SnPbTl2F6 (P1, No. 1) was studied in r2SCAN + spin-orbit coupling, where its SOC-induced valence-band spin splitting equals 4 meV, its spin-splitting parameter α of the valence band equals 0.08 eV Å, its spin splitting of the conduction band equals 74 meV and its conduction-band spin-splitting coefficient α equals 0.58 eV Å.
Within r²SCAN, Zn8Ni4Sc (I4/mmm, No. 139) is found to have a colour parameter L* of 79, an a* coordinate in CIELAB color space of -1, a b* of -1 and a colour coordinate C* (CIELAB) of 1.
Within r²SCAN, Hf6Sn2B (P-62m) is found to have an imaginary part of the dielectric constant due to interband transitions at 3 eV of 11 and an imaginary part of the dielectric constant due to interband transitions at 5 eV of 7.4.
TlOsS2O8 (C2/m, No. 12) was studied in r2SCAN shifted to the HSE06 gap, where its calculated excess of the optical onset over the energy gap equals 0.32 eV, its optical absorption edge at 10 μm⁻¹ (direct transitions only) equals 3.23 eV, its coefficient of direct absorption for 589 nm light equals 0.00 per μm and its theoretical maximum power conversion efficiency of a 0.5 μm thick solar cell from direct absorption equals 7.0 %.
Within r²SCAN, ZnPd4La2Si3 (P-4m2, No. 115) is found to have a bulk elastic modulus of 123 GPa.
Within r²SCAN, ZnAuMg6 (I4/mmm, No. 139) is found to have a reflectance (λ = 450 nm) of 87 %, a reflectance (λ = 550 nm) of 85 %, a reflectance (λ = 633 nm) of 86 % and a reflectance (λ = 650 nm) of 87 %.
Within HSE06, GaRuCoZr (F-43m, No. 216) is found to have a max abs(m) in Co atomic spheres of 1.47 Bohr magnetons.
Zr5SnSb3 (P63/mcm) was studied in r²SCAN, where its mean atoms-in-molecules (AIM) charge on Zr equals 1.13 e, its mean atoms-in-molecules (AIM) charge on Sn equals -1.04 e and its mean atoms-in-molecules (AIM) charge on Sb equals -1.53 e.
Within r²SCAN, La5Fe2 (C2/c) is found to have a lanthanum 5d occupation number per atom of 2.4, a centroid of the occupied La 5d PDOS (E_F = 0) of -1.31 eV, a lanthanum 4f occupation number per atom of 0.2, a centroid of the occupied La 4f PDOS (E_F = 0) of -1.04 eV, an iron 3d occupation number per atom of 6.8 and a centroid of the occupied Fe 3d PDOS (E_F = 0) of -2.00 eV.
Pt5MgGe (P4/mmm, No. 123) was studied in r²SCAN, where its absorption cross section per unit volume of a small sphere in water from 400 to 700 nm equals 12 μm²/μm³ and its absorption cross section per unit volume of a small sphere in water from 700 to 1350 nm equals 4.2 μm²/μm³.
Within r²SCAN, Pt3Pd2 (I4/mmm, No. 139) is found to have a distance between nearest palladium atoms of 2.77 Å and a distance between nearest platinum atoms of 2.77 Å.
Pt7TiSi2 (I4/mmm, No. 139) was studied in r²SCAN, where its colour parameter L* equals 82, its a* coordinate in CIELAB color space equals 0.00, its b* equals 2 and its colour coordinate C* (CIELAB) equals 2.
Ag2SeF6 (C2/m) was studied in r2SCAN shifted to the HSE06 gap, where its refractive index n (λ → ∞) equals 1.82, its ε_∞ equals 3.32, its RI at 589 nm equals 1.87, its zero-frequency electronic birefringence Δn(0) equals 0.039, its birefringence at 589 nm equals 0.041 and its constringence equals 23.
iron orthovanadate (FeVO4) (P-1, No. 2) was studied in r2SCAN+U+rVV10, where its hull distance equals 6 meV/atom and its density equals 4.06 g/cm3. When FeVO4 (phase not stated) is measured, the density is 3.65 g/cm³ (crystalline phase).
α-lead tetragermanate was studied in r²SCAN, where its in-plane (ab) electron effective mass equals 0.82 m₀ and its electron effective mass along [001] equals 0.88 m₀.
Ni2PuSrP2 (P-3m1, No. 164) was studied in r²SCAN, where its Fermi-level density of states g(E_F) in the presence of SOC equals 0.97 per eV per atom.